- (0001)-oriented Ga1 Rh1 Zn2 surface (P6₃/mmc, hexagonal), 4.0 Å film: DFT (LDA) (remark: doubtful: it includes the strain energy of another functional's geometry) surface energy γ 1.38 J/m²
- As1 Mg1 Ni2 (Cmcm, orthorhombic): mTASK mean density of states in a window of roughly ±0.2 eV centred on EF 0.416 states/eV per atom
- (110)-oriented Ag5 Al2 surface (I4/mmm, tetragonal), 6.5 Å film: DFT (LDA) (remark: doubtful) mean density of states in a window of roughly ±0.2 eV centred on EF 0.273 states/eV per atom
- Al1 Rh12 Ti3 (Fmm2, orthorhombic): PET-MAD-S 1.6 (machine-learned potential) E_form -0.57 eV per atom
- Si2 Ti2 W1 (P4/mbm, tetragonal): PET-MAD-S 1.6 (machine-learned potential) stiffness matrix element C44 120.2 GPa, Poisson's ratio (Hill) 0.222, polycrystalline longitudinal sound velocity 6.558 km/s, polycrystalline transverse sound velocity 3.922 km/s, Debye temperature derived from elastic moduli 528.5 K
- K2 Pb1 S1 Se1 (P1̄, triclinic), substitutional Te impurity at the Se site, 1 in 6: hybrid DFT (HSE06) lattice parameter a 4.397 Å, unit-cell edge length b 9.145 Å, unit cell dimension c 9.659 Å, average of the 2 shortest interatomic distances from the doping site 3.098 Å, volume change per atom 1.524 %
- Zr3Ru2Si4 (C2/m), (010) surface, 8.0 Å film: mBEEF work function 4.36 eV
- Co1 Ge4 Hf2 Nb2 Ni1 (Cm, monoclinic): PET-OMat-S (machine-learned potential) mean atomic volume 16.0 A^3/atom
- Au3Cu2Zn3 (P-62m), (10-10) surface, 18.1 Å film: r²SCAN+SOC calculated band gap Eg 0.00 eV
- Ca2 Cu1 P2 Pd1 (P6̄m2, hexagonal), substitutional Mg impurity at the Ca site, 1 in 18: DFT (LDA) mean density of states in a window of roughly ±0.4 eV centred on EF 0.226 states/eV per atom
- Al5 In1 P4 Sb2 (P3m1, trigonal), substitutional Ga impurity at the Al site (site 1 of 5), 1 in 15: hybrid DFT (HSE06) energy of substitution 0.46 eV
- (110)-oriented Ag8 Ga1 surface (I4/mmm, tetragonal), 12.1 Å film: HSE12s calculated band gap Eg 0.00 eV
- Cd2 Se1 Te2 Zn1 (I4̄m2, tetragonal), neutral Te antisite on the Se site, 30-atom cell: DFT (r2SCAN) mean outward NN displacement Δr around the defect 0.139 Å, max. displacement of host atoms 0.140 Å
- (100)-oriented Mn2 P2 Zr1 surface (I4/mmm, tetragonal), 7.6 Å film: r²SCAN-L (remark: doubtful: it includes the strain energy of another functional's geometry) surface energy γ 2.39 J/m²
- (101̄0)-oriented Al3 Ca3 Ir1 Si2 surface (P6̄2m, hexagonal), 17.8 Å film: PET-OMAD-S (machine-learned potential) surface energy γ 1.09 J/m²
- ordered Zr₀.₂Ti₀.₈Se₂ (P3̄m1, trigonal), neutral vacancy on the Ti sublattice (site 2 of 2), 45-atom cell: r²SCAN+D3(BJ) mean outward NN displacement Δr around the defect -0.095 Å, max. displacement of host atoms 0.166 Å
- Se1 Te1 Zr1 (Cm, monoclinic): DFT (PBEsol) E_form -1.07 eV per atom
- Sr2OsH6 (Fm-3m), (110) surface, 5.3 Å film: DFT (PBEsol) surface energy γ 0.71 J/m²
- La2 N2 Ni1 (I4/mmm, tetragonal), neutral vacancy on the N sublattice, 25-atom cell: r²SCAN+rVV10 mean density of states in a window of roughly ±0.4 eV centred on EF 0.328 states/eV per atom
- chalcopyrite CuGaTe2 (I-42d), Mo substituting for Cu, 1 in 16: DFT (r2SCAN) energy of substitution 3.25 eV
- Al4 La1 Lu3 O12 (Im3̄m, cubic): AM05 calculated band gap Eg 3.14 eV
- Gd1 La2 O3, thin film exposing the (101̄0) face, about 9 Å thick (on the ordered crystal's own axes), with Y for the outermost La: HSEsol (remark: doubtful: this k-mesh is coarse for a metal) work function 3.47 eV
- B2 TiRu (Pm3̄m, cubic), substitutional Nb impurity at the Ti site, 1 in 16: DFT (r2SCAN) mean density of states in a window of roughly ±0.4 eV centred on EF 0.303 states/eV per atom
- Au2 Ba1 La1 Zn2 (P3̄m1, trigonal): AM05 mean density of states in a window of roughly ±0.4 eV centred on EF 0.688 states/eV per atom
- Hf1 S4 Se2 Zr2 (P3m1, trigonal), substitutional vanadium impurity at the Hf site, 1 in 4: HSE06+D3(BJ) (remark: doubtful: it includes the strain energy of another functional's geometry) energy of substitution 2.74 eV
- Zr2PdS4 (I41/amd): HISS calculated HOMO-LUMO gap 0.107 eV
- Cu2 O8 Sr5 (I4/mmm, tetragonal), substitutional Ca impurity at the Sr site (site 2 of 2), 1 in 15: SevenNet-l3i5 (machine-learned potential) energy of substitution -0.19 eV
- Ag1 Na1 O1 (Cmme, orthorhombic), neutral vacancy on the Na sublattice, 24-atom cell: vdW-DF3-opt2 calculated largest gap near EF 1.020 eV, calculated HOMO-LUMO gap 0.000 eV
- (112̄0)-oriented N2 O1 Sn1 Ti4 surface (P6̄m2, hexagonal), 4.6 Å film: DFT (PBEsol) work function 3.33 eV
- (010)-oriented Ag1 In1 Mg2 Se4 surface (Cm, monoclinic), 8.5 Å film: BLYP electron affinity (EA) 3.84 eV
- As1 Fe1, thin film exposing the (001) face, about 9 Å thick: DFT (PBEsol) (remark: not the ground state; doubtful) lattice parameter a 3.251 Å, unit-cell edge length b 5.332 Å, mean nearest-neighbor separation 2.318 Å, height difference Δz between the highest and lowest atoms 8.260 Å
- HfPd2P2 (P-3m1), (11-20) surface, 7.8 Å film: DFT (LDA) work function 5.07 eV